First-principles data

tetragonal MgRh4Y5 [P4/mmm] | r²SCAN | electron occupation of the 4d subshell per yttrium atom 2.1 | band center ε_4d − EF of occupied Y states -2.29 eV | electron occupation of the 4d subshell per rhodium atom 8.4 | band center ε_4d − EF of occupied Rh states -2.47 eV
orthorhombic Al2Sr3 [Cmmm] | r²SCAN | electronic density of states at the Fermi level N(EF) 0.91 per eV per atom
orthorhombic Ba7Na3Pd2 [Cmmm] | r²SCAN | electron occupation of the 5p subshell per barium atom 6.0 | band center ε_5p − EF of occupied Ba states -14.64 eV | electron occupation of the 4d subshell per palladium atom 9.7 | band center ε_4d − EF of occupied Pd states -3.14 eV
Sr2RhSn2 [C2/m] | r²SCAN | reflectivity for light of wavelength 450 nm 44 % | reflectivity for light of wavelength 550 nm 46 % | reflectivity for light of wavelength 633 nm 46 % | reflectivity for light of wavelength 650 nm 47 %
TiNb2Zn [P4/mmm] | r²SCAN | distance between nearest niobium atoms 2.76 Å | shortest Ti–Zn distance 2.76 Å
triclinic H3S2 [P1] | r²SCAN+rVV10 shifted to the HSE06 gap | refractive index in the long-wavelength limit 1.84 | ε_inf 3.37 | 589 nm refractive index 1.88 | long-wavelength birefringence 0.225 | 589 nm birefringence 0.259 | Abbe value 28
monoclinic CuF5Na [C2/c] | r²SCAN | largest sphere-integrated spin magnetic moment 0.41 μB | average spin splitting in the highest 1 eV of occupied states 0.012 eV | average spin splitting in the lowest 1 eV of unoccupied states 0.029 eV | energy of the lowest competing magnetic order relative to the lowest altermagnetic order -0.1 meV per magnetic atom
orthorhombic Nb2Ru5Ta [Pbam] | r²SCAN | average QTAIM atomic volume of Ta 12.5 Å^3 | average QTAIM atomic volume of Nb 12.4 Å^3 | average QTAIM atomic volume of Ru 16.9 Å^3